formula, functional, remark, log10 of the maximum achievable doping in cm⁻³
silicon alloyed with 47% germanium and grown at 900 °C with 10^20.18 gallium atoms per cubic centimeter, VASP (PBEsol), "in holes, at the solubility limit", 20.65
"ZnSe, doped with 10^18.3 cm⁻³ Li, grown at 850 °C with anion share 1", our DFT code (r2SCAN), "in holes, at the solubility limit", 19.97
"ZnTe, doped with 10^18.2 cm⁻³ As, grown at 690 °C with anion share 0.2", VASP (PBEsol with hybrid band edges), "in holes, at the solubility limit", 18.82
"SnO (dopant: Na, doping density: 10^17.5/cm³, growth: 400 °C at anion share 1)", VASP (PBEsol with hybrid band edges), "in holes, at the solubility limit", 18.15
"GaSe (dopant: Zn, doping density: 10^18/cm³, growth: 600 °C at anion share 1)", VASP (PBEsol), "in holes, at the solubility limit", 17.36
"ZnTe (dopant: P, doping density: 10^17.9/cm³, growth: 1000 °C at anion share 0.3)", VASP (PBEsol with hybrid band edges), "in holes, at the solubility limit", 19.30
"beryllium-doped GaAs with a dopant concentration of 10^18 cm⁻³, annealed at 350 °C after growth at 1000 °C, an anion share of 0 and a hydrogen partial pressure of 10^−3.5 bar", VASP (PBEsol with hybrid band edges), "in holes, at the solubility limit", 19.69
"germanium–silicon containing 35% silicon and 10^19.4 gallium atoms/cm³, annealed at 650 °C following growth at 850 °C in a hydrogen ambient of 10^−1.5 bar", "HSE (25% exact exchange in Si, 33% in Ge) defect energies with mass action", "in holes, at the solubility limit", 20.40
GaP doped to 10^18.1 cm⁻³ with carbon and heat-treated at 500 °C following growth at 900 °C in 10^−2 bar of hydrogen with the anion chemical potential a fraction 0 of the way from the anion-poor to the anion-rich limit, our DFT code (r2SCAN), "in holes, at the solubility limit", 16.52
"SnS (dopant: Tl, doping density: 10^19.7/cm³, growth: 700 °C at anion share 0.9)", HSE (33% exact exchange) defect energies in mass action, "in holes, at the solubility limit", 20.22
"magnesium-doped GaAs with a dopant concentration of 10^18.1 cm⁻³, annealed at 500 °C after growth at 1000 °C, an anion share of 0 and a hydrogen partial pressure of 10^−2 bar", VASP (PBEsol), "in holes, at the solubility limit", 19.75
"GaSb (dopant: Ge, doping density: 10^19.65/cm³, growth: 520 °C at anion share 0)", our DFT code (r2SCAN), "in holes, at the solubility limit", 20.61